Simulation summary

Q: What does DFT (PBEsol) give for a RbFrO4(010) slab [#12] (8.5 Å thick film)?
A: The surface energy σ is 0.23 J m⁻².

Q: What does hybrid DFT (HSE06) give for a WVNbTa(110) slab [#216] (9.0 Å thick film) (remark: doubtful: it includes the strain energy of another functional's geometry)?
A: The surface energy σ is 2.73 J m⁻².

Task: estimate the optB88-vdW result for a CuRbTe3(001) slab [#15] (11.5 Å thick film) (remark: doubtful: it includes the strain energy of another functional's geometry).
Answer: surface energy σ 0.34 J m⁻²

Q: What does DFT (LDA) give for the (110) surface of Sc4TiIn5 [P4/mmm] (4.4 Å film) (remark: doubtful: it includes the strain energy of another functional's geometry)?
A: The surface energy σ is 1.28 J m⁻².

Task: estimate the MACE-MPA-0 (machine-learned potential) result for a CoIr2Ru(110) slab [#123] (7.5 Å thick film).
Answer: surface energy σ 2.68 J m⁻²

Task: estimate the DFT (LDA) result for the (100) surface of Pu2Pd2In [P4/mbm] (7.4 Å film) (remark: not the ground state).
Answer: surface energy σ 1.54 J m⁻²

Task: estimate the DFT (PBEsol) result for a dinickel boride(010) slab [#62] (9.6 Å thick film).
Answer: surface energy σ 2.65 J m⁻²

Task: estimate the DFT (PBEsol) result for a neptunium triiodide(0001) slab [#176] (9.1 Å thick film) (remark: not the ground state).
Answer: surface energy σ 0.20 J m⁻²